First-principles data

1. Yb4O4Se3 (C2/m): r²SCAN Se 4p PDOS per atom integrated over occupied states 4.3, centroid of the occupied Se 4p PDOS (EF = 0) -2.68 eV
2. C₇H₁₁N₃O₂S (P1̄, no. 2): r²SCAN+rVV10 N 2p PDOS per atom integrated over occupied states 3.5, centre of gravity of the occupied N 2p states with respect to the top of the valence band -5.38 eV, S 3p PDOS per atom integrated over occupied states 3.8, centre of gravity of the occupied S 3p states with respect to the top of the valence band -3.12 eV
3. Na₂USnTe₄ (P2/m, no. 10): r²SCAN+rVV10 U 6d PDOS per atom integrated over occupied states 2.4, U 5f PDOS per atom integrated over occupied states 2.9, centre of gravity of the occupied U 5f states with respect to the top of the valence band -0.90 eV, Sn 5s PDOS per atom integrated over occupied states 1.9, centre of gravity of the occupied Sn 5s states with respect to the top of the valence band -5.62 eV, Sn 5p PDOS per atom integrated over occupied states 1.9
4. BaMo₂O₄(PO₄)₂ (P2₁/c, no. 14): r²SCAN Ba 5p PDOS per atom integrated over occupied states 5.9, centre of gravity of the occupied Ba 5p states with respect to the top of the valence band -9.89 eV, Mo 4d PDOS per atom integrated over occupied states 3.4, centre of gravity of the occupied Mo 4d states with respect to the top of the valence band -3.89 eV, P 3p PDOS per atom integrated over occupied states 1.0, centre of gravity of the occupied P 3p states with respect to the top of the valence band -4.93 eV